Task: estimate the HSE06@PBE result for PbFCl-type SrFCl.
Answer: computed widest gap near the Fermi level 7.372 eV and computed gap between filled and empty levels 7.372 eV

Task: estimate the DFT-PBE result for the (001) surface of MgTa2O6 (P42/mnm) (18.4 Å film).
Answer: ionization energy 7.24 eV

Q: What does PBE+D3(BJ) give for VSnS4 (P2/m)?
A: The volume is 19.5 Å³/atom.

Task: estimate the PET-OMat-S+D3(BJ) (machine-learned potential) result for the (11-20) face of Ga2BAs3 (P3m1) (7.7 Å film).
Answer: surface energy 0.68 J/m2

Q: What does DFT-PBE give for the (100) surface of Si2CGe (Pmn21) (12.4 Å film)?
A: The ionization energy is 4.98 eV.

Task: estimate the PBE+D3(BJ) result for a 2D sheet of ordered SnSe0.5S1.5 (P-3m1) (3 layers).
Answer: electron affinity 5.24 eV

Q: What does DFT-PBE give for the (100) face of Zn5S2Se2Te (I-4m2) (6.1 Å film)?
A: The surface energy is 0.34 J/m2.

Task: estimate the optB86b-vdW result for As substituting for Ge in SiGe (Imm2) (under -1% of biaxial strain in the (001) plane ({100} on the underlying tetragonal axes), 1 in 16).
Answer: computed gap between filled and empty levels 0.000 eV